[ωB97M-V on a saddle from the learned potential OrbMol-v2] bimolecular gas-phase exchange WOF₄ + TiCl₄ → WOClF₃ + TiCl₃F (remark: not checked against measurements; DFT didn't confirm this saddle): saddle-point electronic energy relative to the reactant asymptote on the singlet PES (step 2 of 2) = -22.0 kJ/mol
[r²SCAN+rVV10] (100) surface of β-ZrF₄, ligand transfer F* + Ga(NMe2)3 → NMe2* + GaF(NMe2)2, which hands NMe2 to a top Zr atom (originally bonded to 6 F), A = 1.54 nm² per surface cell (remark: not checked against measurements): ΔE of the deepest bound state found vs. the separated reactants = -2.56 eV, ΔE_rxn from the most strongly bound state found to the separated products = 2.45 eV
[rev-vdW-DF2] clean Si(001)-(2×1) surface, band of the skeletal bend at C bonded to four Si (mixed with the motion of the slab's own bonds; symmetric Si-C stretch of C bonded to four Si; one mode per cell) at the reacting site after the step Si2H6(g) → Si2H5* + H* (at the two atoms of one dimer (bare Si and bare C)), A_cell = 2.4 nm² (remark: not checked against measurements; the product may have lower forms): infrared intensity I⊥ (per cell, field perpendicular to the surface plane) = 0.1 km/mol
[r²SCAN-D4/SMD//B3LYP-D4] combined HF and H₃O⁺ cleavage of the Si-O bond of Si(C₂H₅)(CH₃)₂-OSiH₃, a cluster model of a silylated oxide or low-k film, in water, 1 M pre-complexed etchant, +3 explicit H2O, direct reaction, no adduct formed (remark: this method missed its lab check): free energy of activation ΔG_act (25 °C, max. rise from reactants or any prior minimum) = 86.1 kJ/mol, decadic logarithm of the Eyring–Polanyi rate per bond in s⁻¹ at 25 °C with the pre-formed etchant complex at 1 mol dm⁻³ = -2.3
[RPBE//r²SCAN+rVV10] Cl-adsorbed Rh(100) (θ = 0.9 Cl/nm², initially adsorbate-free surface), reaction HCl(g) → Cl(surface) + 1/2 H2(g), A = 1.15 nm² per surface cell (remark: r2SCAN+rVV10 missed its lab check): mean differential reaction energy over the range from zero to this coverage = -0.94 eV
[LAK on r²SCAN geometries] a-In–Ga–Zn–O with cation ratio In:Ga:Zn = 1:3:2, Ga atom (bonded to 4 O; 3.71 Å from the defect) at interstitial H (charge +1; as a hydroxyl; nearest metals Ga at 2.4 Å, Zn at 2.6 Å, In at 3.0 Å, Ga at 3.1 Å and Zn at 3.3 Å) (remark: such values missed their lab check; a learned potential made the glass): C_Q (e²qQ/h) of ⁷¹Ga = -15.4 MHz
[PW6B95-D3(BJ)//ωB97X-D3(BJ)] gas-phase ligand transfer SiH[N(CH₃)₂]3 + Zn(C₂H₅)₂ → Si(CH₂CH₃)[N(CH₃)₂]3 + ZnH(C₂H₅) (remark: not checked against measurements): enthalpy change from reactants to products at 298 K = -28.6 kJ/mol
[DD-RSH-CAM] rhombohedral FOY (R3̄m, #166), As substitutional on F: r_min(As–O), charge state q = +6 = 1.81 Å, Δr(As) from the lattice site, q = +6 = 2.06 Å, Δr(As) from the lattice site, q = +4 = 2.18 Å, Δr(As) from the lattice site, q = +2 = 2.08 Å
[DD-r²SCAN] 3C-CSi (F4̄3m, #216), Zn substitutional on Si, net magnetization 3 μB (q = +1), 2 μB (q = 0) (remark: from an extrapolated curve; such barriers missed their lab check, and real ones can be far lower): classical barrier to electron trapping by the defect in charge state +1, from configuration-coordinate curves = 2.04 eV, classical barrier for hole capture at charge state 0 (configuration-coordinate diagram) = 0.03 eV
[r²SCAN+rVV10] unsupported (101) nanosheet comprising 8 cationic layers of orthorhombic Pbcn-HfO₂, indexing cell 4.9 Å × 5.7 Å × 5.2 Å, H₂O uptake of 2 per 41 Å² per side (remark: not checked against measurements): tensile surface stress along the 5.71 Å in-plane lattice vector (compression negative) = 2.45 N/m, τ⊥ (surface stress normal to the 5.71 Å cell edge, tension positive) = 1.02 N/m, absolute value of the shear surface stress τxy with x parallel to the 5.71 Å lattice vector = 1.14 N/m
[r²SCAN+rVV10//rev-vdW-DF2] the reaction Ir(cod)(Cp)* + O* → Ir(cyclo[CCHCHCHCH])(cod)* + OH* on Ir(111) precovered with 7.4 O per nm², 1.61 nm² cell, cod: 1,5-cyclooctadiene (remark: the same calculation in rev-vdW-DF2 missed its lab check on clean surfaces' barriers; a lower path, on which other bonds change too, may exist; the clean surface's cell may differ in width; the clean surface's value is doubtful): ΔΔE_TS (covered − clean, each vs. gas phase) = 0.42 eV
[r²SCAN+rVV10] In adatom on Al(110) (remark: this method missed its lab check on barriers): adatom migration barrier for hopping in the most favourable direction = 0.421 eV, second-lowest directional hopping barrier for surface diffusion = 0.705 eV, Ea (exchange mechanism, adatom with surface atom) = 0.613 eV
[HSE06 on r²SCAN+rVV10 geometries] freestanding (011)-oriented ZrO₂ thin film 8 cation layers thick, cut from the ferroelectric orthorhombic Pca2_1 phase, polarized along c, with F⁻ adsorbates on the positive surface and fluorine substituted for oxygen on the negative, each at a coverage of 1 per 38 Å² (remark: not checked against measurements; the bare film is only metastable): total-energy change from the pristine slab per charge pair introduced at the surfaces, with HF as reactant and H₂O as product (negative = exothermic) = -3.542 eV, change in ionization potential relative to the bare film (from the bulk VBM, averaged over both surfaces) = 1.38 eV
[HSE06 on r²SCAN geometries] Pt atom inserted into amorphous Si₃N₄, most stable site in each amorphous cell, cell-averaged (remark: not checked against measurements; a learned potential made the glass; the guest binds to a flaw of the glass in some cells): charge-state transition level (0/+2) referenced to the VBM = 1.29 eV
[DFT (r2SCAN)] Ni₂Si (nickel silicide) (Pnma, #62), W diffusing interstitially, cell setting with b < a < c: Bader charge on W at the saddle point = 0.42 e, magnetic moment of W at the transition state = 0 μB, V_rel (saddle point) = 28.6 Å^3, d_min(W-Ni) at the TS = 2.26 Å, d_min(W-Si) at the TS = 2.32 Å
[HSE06+rVV10 on r²SCAN+rVV10 geometries] single Ca atom on S-deficient freestanding monolayer 1T-PtS₂, with a closest pair of S atoms removed from the top and bottom surfaces (remark: not checked against measurements; the empty opening is metastable): through-sheet diffusion barrier from where the atom lands = 2.41 eV
[r²SCAN+rVV10] (0001) surface of α-Al₂O₃, hydroxylated with 15.3 bridging OH per nm², reaction O-H* + (O)2Ta(NMe2)3* → (O)3Ta(NMe2)2* + HNMe2 (later ligand exchange; following O-H* + Ta(NMe2)5 → O-Ta(NMe2)4* + HNMe2 and then O-H* + O-Ta(NMe2)4* → (O)2Ta(NMe2)3* + HNMe2; the grafted Ta is bonded to two O and one OH of the surface), lateral cell size 1.37 nm² (remark: this method missed its lab check on barriers; the path ends above the lowest product, and the step's own rise may be far lower): effective activation barrier E_eff (maximum height of any state above any preceding state, desorption included) = 2.08 eV
[DFT (LDA)] Tm-doped antipolar orthorhombic Pbca HfO₂ with 12.5% Tm on the cation sites and 3.12% charge-compensating O vacancies on the O sites, no applied stress, one SQS realization with cell contents Hf₂₈Tm₄O₆₂ (remark: not checked against measurements): E − E_Pca2_1 = -3.2 meV per formula unit
[HSE06-D3(BJ) on r²SCAN+rVV10 geometries] one N2 molecule on free-standing graphene with a divacancy (remark: r2SCAN+rVV10 missed its lab check on the few such cases measured; bonds of the sheet break open; the gas bonds to the opening on its way, and may stay there; the molecule splits and forms again on the way; the molecule can also react with the sheet; partly strain, at r2SCAN+rVV10's lattice constant): energy at the top of the permeation barrier, measured from the gas-phase level = 3.09 eV, diffusion barrier through the sheet, starting from the physisorption site = 3.21 eV
[HSE06 on r²SCAN geometries] a-In–Ga–Zn–O with cation ratio In:Ga:Zn = 3:2:1, O atom (bonded to 1 In, 1 Ga and 1 Zn at 1.83 to 2.15 Å), undefected host, quenched structure no. 3 (remark: such values missed their lab check; a learned potential made the glass): ¹⁷O NMR quadrupolar coupling parameter C_Q = 4.89 MHz
[PBEsol on HSE06 geometries] wurtzite AlN (P63mc), Si on Al's site next to a vacancy of N, charge -1, spin 1/2, about Cs symmetry: N↑ − N↓ summed over all Al atoms = 0.62 electrons, N↑ − N↓ summed over all N atoms = 0.30 electrons, N↑ − N↓ summed over all Si atoms = 0.08 electrons
[harmonic transition-state theory on rev-vdW-DF2] CH₃CH(CH₃)OH* → CH₃C(CH₃)OH* + H* on Mo(110) already carrying 10.7 × 10¹⁴ CO/cm², lateral cell area: 1.12 nm² (remark: this method missed its lab check on clean surfaces' barriers; the barrier may be too high, as the path starts above the reactants' lowest state; the layer rearranges into a higher form than its reference, and a lower one may exist; the barrier may be too low, as DFT didn't follow the whole path; may be too fast, as any rise to the separated fragments isn't counted): log10(kf/s⁻¹) at 200 °C = -3.0, log10(kf/s⁻¹) at 300 °C = -0.6, log10(kf/s⁻¹) at 400 °C = 1.0, log10 of the reactive sticking coefficient at 300 °C, neglecting site blocking by the layer = -14.5
[LAK on r²SCAN geometries] amorphous In-Zn oxide (In:Zn = 2:1), H atom (of a hydroxyl; nearest O at 0.977 and 1.74 Å; its O has Zn at 1.98 Å (which has 4 O), In at 2.09 Å (5 O), In at 2.52 Å (6 O)) at interstitial H (charge -1; as a hydroxyl; nearest metals In at 2.4 Å, In at 2.5 Å, In at 2.6 Å, Zn at 2.6 Å and In at 2.9 Å) (remark: such values missed their lab check, which had only other elements; a learned potential made the glass; the structure isn't a minimum in HSE06; it may ionize in a larger cell; metals trap two of the electrons, and in HSE06 such forms are almost never as stable as charge +1; includes a lasting rearrangement of the glass): nuclear quadrupole coupling constant C_Q of ²H = 0.247 MHz, quadrupolar asymmetry = 0.06
[RPBE ΔSCF on r²SCAN+rVV10 geometries] bare Co(0001), S atom (bonded to 2 C, and to Co of the surface) of intact adsorbed thiophene, coverage 1.19 per nm² (remark: not checked against measurements; at best metastable, as a reacted form is lower): core-level S 2p3/2 binding-energy shift (relative to S bonded to 2 C in gaseous thiophene, after adding the adsorbate-free surface's work function) = -1.49 eV
[LAK on r²SCAN geometries] amorphous In-Ga-Zn oxide (In:Ga:Zn = 3:1:1), In atom (bonded to 6 O; 2.71 Å from the defect) at an O vacancy holding two H (charge +2; as one H on metal and a hydroxyl; the missing O was bonded to 4 In; nearest metals In at 2.1 Å, In at 2.5 Å, In at 2.6 Å, In at 3.1 Å and In at 3.7 Å) (remark: such values missed their lab check, which had only other elements; a learned potential made the glass; the sign means little, as η is near 1): ¹¹⁵In nuclear quadrupole coupling constant (C_Q) = 215 MHz
[r²SCAN+rVV10] clean RuO₂(110) surface, etch step CHF3(g) → CHF2 (on 1 O and 1 Ru) + F (on 1 Ru) (CHF3 breaking its C-F bond), A = 1.18 nm² per surface cell (remark: r2SCAN+rVV10's magnetism here may be an artefact): zero-point energy correction to the activation barrier, relative to the adsorbed state = -0.08 eV, ZPE correction to ETS (referenced to separated reactants) = -0.04 eV, ZPE correction to the adsorption energy before reaction = 0.04 eV, zero-point vibrational energy correction to the reaction energy, separated reactants to product = 0.03 eV
[rev-vdW-DF2] β-Si3N4(10-10) with 4.5 NH2 and 4.5 NH per nm², band of the scissor of NH2 bonded to Si (the lower in wavenumber of 2 such; one mode per cell) at the reacting site after the step N-H* + Hf(NMe2)4 → N-Hf(NMe2)3* + HNMe2, 1.3 nm² cell (remark: not checked against measurements; the product may have lower forms): infrared intensity I⊥ (per cell, field perpendicular to the surface plane) = 12 km/mol
[DFT (r2SCAN)] α-quartz O₂Si (P3₂21, #154), Hf-S pair (Hf_{Si}–S_{O}), charge-state-specific ground-state geometry (remark: not checked against measurements): lowest principal elastic dipole moment at charge 0 (positive sign: defect expands the lattice) = 3.1 eV, median of the three elastic dipole tensor eigenvalues for the defect with charge 0 (positive when the crystal tends to expand) = 9.1 eV, highest principal component of the elastic dipole tensor, P_max (charge state 0, positive for expansion of the host) = 16.8 eV
[binary-encounter-Bethe (BEB) theory on Hartree-Fock orbitals with an ωB97M-V threshold] gaseous SiCl3(hmds), name: (bis(trimethylsilyl)amino)trichlorosilane (remark: not checked against measurements): total electron-impact ionization cross section at 70 eV = 35.6 Å², total electron-impact ionization cross section at 100 eV = 34.4 Å², total electron-impact ionization cross section at 200 eV = 26.9 Å², total electron-impact ionization cross section at 500 eV = 15.6 Å², total electron-impact ionization cross section at 1000 eV = 9.37 Å²
[PBEsol on r²SCAN geometries] OsAl intermetallic (Pm3̄m, #221), Y substitutional on Os (remark: not checked against measurements): Y impurity formation energy, referenced to bulk Y and bulk Os = 1.30 eV
[DFT (r2SCAN)] excess oxygen atom in a-Zr₄₁Si₁₁N₄₈, highest transition state along the easiest infinite diffusion path in a single cell, Zr neighbor distances 2.01/2.04/2.14 Å (remark: a learned potential made the glass): O Bader charge = -1.35 e, approximate partial molar volume of oxygen (per atom) = 8.8 Å^3, change in the cell's magnetic moment on adding O = 0.87 μB, largest displacement of any host atom (here Si) = 0.57 Å
[r²SCAN ΔSCF on r²SCAN+rVV10 geometries] Ge(100)-(2×1), with one OH and one H on each dimer, and every OH on the same side of the row, surface Ge atom (bonded to 3 Ge, and to O of the adsorbate; 1.7 Å below the adsorbate-free surface's top heavy atom) beside reacted CO (turned into CHO2 (with OH from the slab, on Ge)), coverage 0.78 per nm² (remark: a 3p hole stands in for the 3d one; other products may be lower): Ge 3d5/2 core-level binding energy (CLBE, from the surface's pre-adsorption vacuum level, aligned to one measured peak) = 34.53 eV, Ge 3d5/2 core-level shift with respect to the substrate line = 0.69 eV, Ge 3d5/2 BE shift from the substrate line (initial-state part only) = 0.47 eV, ΔBE_final(Ge 3d5/2) vs. substrate peak = 0.22 eV